Calculated properties

r²SCAN+rVV10 predicts that ferroelectric orthorhombic (Pca2_1) Hf0.5Zr0.5O2(001) sandwiched between short-circuited Si-terminated CoSi2(001) electrodes (8 cation planes thick, ordered alloy, fluorite-type CoSi2 strained to fit the film, abrupt single-domain model, polarization counted from cubic fluorite, with 1/2 H added for each outermost cation at its top interface, polarized toward the top interface) (remark: not checked against measurements) has a mean out-of-plane polar cation-anion offset in the bulk of 0.29 Å.
PBE0-D3(BJ) on r²SCAN+rVV10 geometries predicts that the reaction Si-O + HBr → Si-Br + H-O of one molecule with one Si-O bond in amorphous SiOCN with 11% H (modelled as Si40O40N18C10H14) (at one 1.63 Å bond picked for a low transition state, with the attacked Si bonded to 4 O, and the leaving O to 2 Si at an angle of 156° to the bond) (remark: the glass is a bond-switching model) has a calculated gap of the cell at Γ (before the molecule comes) of 6.46 eV, a calculated gap of the cell at Γ (with the molecule beside it, before it reacts) of 6.47 eV, a calculated gap of the cell at Γ (at the transition state) of 6.17 eV and a calculated gap of the cell at Γ (in the product) of 6.41 eV.